Within HSE06 hybrid DFT, a (110)-oriented cubic Cs₂AgGaCl₆ surface in Fm-3m (7.2 Å film) is found to have a calculated band-gap energy of 3.53 eV.
Within BLYP, VCoGe in Pnma is found to have a calculated band-gap energy of 0.00 eV.
SrMgGe in Pnma was studied in HSE06 hybrid DFT, where its calculated band-gap energy equals 0.41 eV.
monoclinic Cs₃K₂AuBi₂ in C2/m was studied in DFT-LDA, where its calculated band-gap energy equals 0.32 eV.
The (10-11) surface of Zr2N2Se in P63/mmc (9.2 Å film) was studied in HISS, where its calculated band-gap energy equals 2.16 eV.
Within HSEsol, a (11-20)-oriented trigonal CdHgSSe surface in P3m1 (8.5 Å film) is found to have a calculated band-gap energy of 2.02 eV.
Within r²SCAN+D3(BJ), a sheet of ScSb5Se3Te6 in Cm (2 layers) is found to have a calculated band-gap energy of 0.64 eV.
Within HSE06 hybrid DFT, a (110)-oriented tetragonal Hf₂FeCu surface in P4/mmm (8.8 Å film) is found to have a calculated band-gap energy of 0.00 eV.